Simulation summary

HSE06 on r2SCAN geometries predicts that a Zn atom (bonded to 4 O; to 5 O without the defect; 3.13 Å from the defect) at an O vacancy holding one H (charge +1; as H on metal; the missing O was bonded to 4 In; nearest metals In at 2.0 Å, In at 2.4 Å, In at 2.5 Å, In at 2.7 Å and Zn at 3.1 Å) in amorphous indium-zinc oxide (5:1 In:Zn) (remark: such values missed their lab check; a learned potential made the glass) has a quadrupole coupling C_Q of ⁶⁷Zn of 44.9 MHz.

GGA-PBEsol gives Si diffusion along the Σ9 (114)[11̄0] STGB in bcc W (remark: the same calculation in r2SCAN missed its lab check) an activation energy including any defect formation (along [1-10]) of 2.07 eV.

r2SCAN+rVV10//rev-vdW-DF2 gives TaI5 adsorbed on Si-terminated TaSi2(10-12) precovered with 11.8 Si per nm² (1.53 nm² cell) (remark: the same calculation in rev-vdW-DF2 missed its lab check on clean surfaces; an adsorbed state may be short-lived; the clean surface was searched harder than the layer) a change in adsorption energy from the clean surface (positive if weaker) of 0.45 eV.

HSE06 ΔSCF predicts that an O atom (bonded to 3 Al at 1.70 to 1.95 Å; 3.8 Å from the defect's centre; 2.8 Å into the amorphous Al2O3 from the interface) at interstitial H (charge -1; 0.9 Å into the Si from the interface) in a stack of Si(001)–Al₂O₃ interface (remark: atoms' shifts narrowly missed their lab check; one small model of the interface) has a core-level O 1s binding-energy shift (relative to the mean line inside the amorphous Al2O3 without the defect) of -0.45 eV.